Computed values

c-Si, nearest-neighbor H_i–Pd_Si pair, q = 0, point group C1
functional: HSE06 at r2SCAN's lattice
length of the H–Pd bond at the defect center in a supercell of 64 lattice sites with single-k-point sampling: 1.668 Å